First-principles data

- Na2YBiTe4 (sodium yttrium bismuth telluride) (P2/m), ε_biax = -2% in the (100) plane: DFT-r2SCAN strain energy per atom 4.560 meV per atom, average in-plane normal stress (+ tensile, − compressive) -1.157 GPa
- MgPb3O4 (magnesium lead oxide) (P-43m): GAM lowest zone-center optical phonon frequency (negative if imaginary) -108.9 cm^-1
- ordered Sc0.5In0.25Al0.25N (P2/m), +3.6% [100] uniaxial strain: evGW0@PBEsol theoretical band gap 2.79 eV
- BaPb2F6 (Immm), at 5 GPa: DFT-PBEsol total (electronic + ionic) dielectric constant 16.2
- ordered Ga0.75Al0.25P0.5As0.5 (Fmm2), [010], [001] shear strain component = +5.4%: DFT-PBEsol lowest zone-center optical phonon frequency (negative if imaginary) 88.15 cm^-1
- InGa5P6 (indium gallium phosphide) (P31m): PET-OMAD-S (machine-learned potential) (remark: without LO-TO splitting) highest-frequency Γ mode without LO–TO splitting 372 cm^-1
- Ti6GaSb (titanium gallium antimonide) (Pm-3): PBEsol+DMFT largest long-lived d-shell local moment in the paramagnetic state 0.314 μ_B, largest equal-time local magnetic moment of any d shell 1.685 μ_B, quasiparticle mass enhancement factor m*/m_b 1.326
- MnCo2Ga3 (P4/mmm), -2.4% biaxial strain in the (110) plane: PET-OMat-S (machine-learned potential) cell volume per atom 12.1 Å^3/atom